Within rev-vdW-DF2//r²SCAN+rVV10, the reaction acetone → C3H5O* + H* (by C-H scission, on the surface's metal atoms) on bare TiN(100) (1.16 nm² cell) (remark: not checked against measurements) is found to have a reaction energy with the products still adsorbed, referenced to the separated reactants of -0.84 eV.
Within optB88-vdW//rev-vdW-DF2, cyclo[CCH(O)CH2CH2CHCH](ads) + O(ads) → cyclo[CCH(O)CH2CHCHCH](ads) + OH(ads) on Ru(10-11) (remark: not checked against measurements) is found to have a reaction energy with each species adsorbed separately of 0.16 eV.
Within r²SCAN+rVV10, the reaction [C5H8O2]H* + RuO4 → [C5H8O2]ORuO2(OH)* at a full inhibitor layer of pivalic acid (bound by tBuCOOH + NH2* → C5H9O2* + NH3; 3.4 per nm²), less one molecule per cell, on amorphous Si3N4 surface with 4.3 NH2 nm⁻² and 4.3 NH nm⁻² (in-plane cell area 1.16 nm²) (remark: not checked against measurements; its edge-sharing tetrahedra may be unusually reactive; one patch of a glass that a learned potential made; the slab has a lower form) is found to have a reaction energy with the products still adsorbed, referenced to the separated reactants of -1.39 eV.
the reaction AlCl* → Al* + Cl* on Co(0001) was studied in optB88-vdW//rev-vdW-DF2 (remark: this method puts whole depositions too far uphill), where its reaction energy with each species adsorbed separately equals 0.48 eV.
SiHI* → SiH* + I* on Mo(321) was studied in r²SCAN+rVV10//rev-vdW-DF2 (remark: not checked against measurements), where its reaction energy with each species adsorbed separately equals -2.23 eV.
Within optB88-vdW//rev-vdW-DF2, the dissociation step *CNH2 → *NH2 + *C on the (110) facet of IrAl terminated by both Al and Ir (remark: not checked against measurements) is found to have a reaction energy with each species adsorbed separately of 0.81 eV.
Within HSE06-D3(BJ)//r²SCAN+rVV10, the reaction [C6H6N]* + MoCl5 → Cl* + [C6H6N]MoCl4 at a full inhibitor layer of aniline (bound by aniline + OH* → C6H6N* + H2O; 4.2 per nm²) on Cu native-oxide surrogate, Cu2O(100) with 5.6 bridging OH per square nanometer (in-plane cell area 1.43 nm²) (remark: not checked against measurements; a surface atom is drawn up, over an unknown barrier; in the adsorbed product the ligand only bridges to the surface; other bonds change too) is found to have a reaction energy with the products still adsorbed, referenced to the separated reactants of 0.58 eV.
Within RPBE//rev-vdW-DF2, cleavage of bromine from surface-bound SiBrCl, with SiCl and Br both staying adsorbed, on tetragonal WSi2(112) terminated by silicon (remark: not checked against measurements) is found to have a reaction energy with each species adsorbed separately of -0.39 eV.